Computed values

Si(110), with one H on each top Si atom, then modified (added HF: 4.8 per nm²), recoil ejection of SiF3 from the surface, kick along the outward normal to the group SiF3 as a whole, which has 1 Si-Si bond to the surface and whose Si lies 1.43 Å below the highest atom, 1.25 nm² cell at 0 K, one trajectory after a recoil of 5.905 eV by r2SCAN molecular dynamics -> max. SiF₃ restoring force 2.14 eV/Å, Δz of SiF₃ at F_max 1.07 Å, polar ejection angle θ of SiF₃ at the moment of escape 51 degrees, in-plane translational energy of SiF₃ on leaving the surface 0.34 eV, kinetic part of the SiF₃ rovibrational energy at escape 0.22 eV, substrate kinetic energy as SiF₃ escapes from the surface 0.69 eV